DFT results

When InBN2 in R3m is calculated with MACE-MPA-0 (machine-learned potential), the average volume per atom is 10.7 A^3/atom.

When Cd4SSeTe2 in Pm (-1.2% biaxial strain in the (001) plane) is calculated with Stillinger-Weber (force field), the average volume per atom is 29.5 A^3/atom.